| Compound | Symmetry | Theory | Result |
|---|---|---|---|
| Rb(HF)(H2PO4) | Pna2_1, #33 | r²SCAN shifted to the HSE06 gap | direct absorption onset at α = 1 μm⁻¹ 8.45 eV; theoretical absorption onset energy minus bandgap 0.84 eV; direct absorption onset at α = 10 μm⁻¹ 9.48 eV; 589 nm absorption coefficient due to k-conserving transitions 0.00 per μm; theoretical maximum power conversion efficiency of a 0.5 μm thick solar cell from direct absorption 0.0 % |
| Mg2Zn2Ga | Immm, #71 | r2SCAN | second-order elastic constant C11 156 GPa; second-order elastic constant C12 49.5 GPa; second-order elastic constant C13 13.6 GPa; second-order elastic constant C22 125 GPa; second-order elastic constant C23 36.2 GPa; second-order elastic constant C33 102 GPa |